DFT results

We ran DFT (PBEsol) on an isolated sheet of ordered GaTe₀.₅Se₀.₅ (uniaxial strain of +3% parallel to the shortest primitive vector) (remark: doubtful) and found that its VBM depth below vacuum is 5.64 eV.
We ran DFT (PBEsol) on K2TaNbO6 (space group Amm2) (-1.5% biaxial strain in the (001) plane) and found that its lowest zone-center optical phonon frequency (negative if imaginary) is 69.00 1/cm, its mean clamped-ion dielectric constant is 5.420 and its orientationally averaged refractive index in the long-wavelength limit is 2.328. Experimentally, KTa0.5Nb0.5O3 (alloy) has a refractive index of 2.275 (film, at 488 nm).
We ran WC on hexagonal C₂GaNb (space group P6₃mc) (biaxially strained by +1.5% in the (11-20) plane) and found that its cell volume per atom is 13.6 Å^3/atom.
We ran PET-MAD-S 1.6 (machine-learned potential) on ThCr2Si2-type As₂LaPd₂ (biaxially strained by +4.5% in the (001) plane) and found that its energy difference ΔE with respect to the unstrained lattice is 31.51 meV atom⁻¹ and its mean in-plane stress σ∥ (positive = tensile) is 5.199 GPa.
When orthorhombic Ca₂SbSn (space group Amm2) is calculated with PBE+D3(BJ), the density of states within about 0.2 eV of the Fermi energy is 0.562 states/eV per atom and the Fermi velocity averaged over the Fermi surface is 4.793 10⁵ m/s.
We ran rSCAN on trigonal AsNPbZr (space group P3m1) and found that its density of states within about 0.2 eV of the Fermi energy is 0.426 states/eV per atom and its Fermi velocity averaged over the Fermi surface is 6.534 10⁵ m/s.
We ran GFN1-xTB (tight binding) on monoclinic HfSe₈TiZr₂ (space group P2/m) and found that its density of states within about 0.4 eV of the Fermi energy is 0.768 states/eV per atom.
We ran DFT (PBE) on Ni4GeSi (space group P-6m2) (at 6 GPa) and found that its ΔV/V0 is -2.939 %.